DFT results

| compound | symmetry | system | method | remark | result |
|---|---|---|---|---|---|
| cubic AlAs | - | Ge_Al, defect charge of +1 | r²SCAN | - | direction-independent on-site spring constant k of germanium 11.5 eV/Å² |
| 4H-CSi | - | Ge_C, polytype 4H, C h-site, defect charge +2, spin 2S = 2 | HSE06 | its small supercell probably lowers the symmetry; rough, as its electronic state depends on the k-points; the force constants are rough | on-site IFC of Ge (softest axis) 13.2 eV/Å²; Ge self-force constant in the principal direction of intermediate stiffness 16.5 eV/Å²; maximum principal value of the onsite force-constant tensor Φii of the germanium atom 27.7 eV/Å² |
| wurtzite GaN | P63mc | Ge on Ga's site, charge +1 | HSE06 | - | on-site IFC of Ge (softest axis) 27.2 eV/Å²; Ge self-force constant in the principal direction of intermediate stiffness 28.6 eV/Å²; maximum principal value of the onsite force-constant tensor Φii of the germanium atom 28.6 eV/Å² |
| zinc indium gallium oxide ZnInGaO4 | R3m | Ge_Ga, ordered structure, +1 charge state | r²SCAN | - | on-site IFC of Ge (softest axis) 26.0 eV/Å²; Ge self-force constant in the principal direction of intermediate stiffness 32.6 eV/Å²; maximum principal value of the onsite force-constant tensor Φii of the germanium atom 32.6 eV/Å² |